Computed values

Cu₅O₄ (space group P2/m, No. 10) by r2SCAN+U -> net spin moment 0.0 Bohr magnetons per atom
ZnScInSe4 (space group I4/mcm) by r2SCAN+rVV10 -> net spin moment 0.0 Bohr magnetons per atom